Calculated properties

clean ruthenium (0001) surface, reaction C2H5O* → C2H4O + H* at a full inhibitor layer of ethanol (bound by EtOH → C2H5O* + ½ H2; 5.7 per nm²), 1.57 nm² periodic slab model | r2SCAN+rVV10 | Bader charge of the reacting C atom at the transition state: 0.46 e | Bader charge of the reacting O atom at the transition state: -1.07 e | Bader charge of the reacting H atom at the transition state: -0.06 e
otherwise H-passivated 4H-SiC(000-1) surface with bilayer-high steps, reaction NH3(g) → NH2* + H* (dissociative adsorption; NH2 goes to the Si atom and H to the C atom) at an atom of a step's edge and a top atom bonded to it (bare Si and bare C), 2.62 nm² simulation cell | r2SCAN+rVV10 | Bader charge of the reacting C atom at the transition state: -2.71 e | Bader charge of the reacting Si atom at the transition state: 2.96 e | Bader charge of the reacting N atom at the transition state: -1.41 e | Bader charge of the reacting H atom at the transition state: 0.41 e